We ran HSE06-D3//r2SCAN+rVV10 on C₂H₄ on bare low-quartz SiO₂(0001) with siloxane bridges (coverage 0.70 per nm², intact) (remark: not checked against measurements) and found that its adsorption energy (negative if bound) is -0.22 eV.